First-principles data

| formula | space group | case | theory | remark | result |
|---|---|---|---|---|---|
| GaAs | F-43m | ordered alloy with Sb on 1 of 4 As sites, neutral Ga4As3Sb cell of symmetry P-43m, in tension along [111], other stresses relaxed | GGA-PBEsol | - | true tensile stress (at 1% tensile strain) 1.16 GPa; true tensile stress (at 2.5% tensile strain) 2.85 GPa; true tensile stress (at 5% tensile strain) 5.47 GPa; true tensile stress (at 7.5% tensile strain) 7.74 GPa; true tensile stress (at 10% tensile strain) 9.56 GPa; true tensile stress (at 12.5% tensile strain) 10.9 GPa |
| surface reaction C₂H₂(ads) → CHC(ads) + H(ads) on NiAl(110) (Al/Ni termination, Al precoverage 12.8 nm⁻²) | - | 0.94 nm² cell | harmonic transition-state theory on RPBE//rev-vdW-DF2 | the barrier may be too high, as the path starts above the reactants' lowest state | log10 of the forward rate constant in s⁻¹ (200 °C) -2.2; log10 of the forward rate constant in s⁻¹ (300 °C) 0.5; log10 of the forward rate constant in s⁻¹ (400 °C) 2.4; log10 of the reaction probability per collision from the gas (300 °C) -4.5 |
| single N adsorbate per surface cell on the (110) surface of CsCl-type ScAl | - | 128 Å² surface cell | r2SCAN meta-GGA | not checked against measurements; the bare face reconstructs in this cell | fraction of reflected electrons that keep their in-plane wavevector 0.80; fraction of electrons reflected into another band 0.08 |
| a-Ga₂O₃ | - | O atom (bonded to 4 Ga; 3.90 Å from the defect) at interstitial H (charge -1; as H on metal; nearest metals Ga at 1.5 Å, Ga at 2.9 Å, Ga at 2.9 Å, Ga at 3.0 Å and Ga at 3.0 Å) | HSE06 on r2SCAN geometries | such values missed their lab check; a learned potential made the glass; usually not the lowest form at this charge; includes a lasting rearrangement of the glass | quadrupole coupling C_Q of ¹⁷O -2.56 MHz |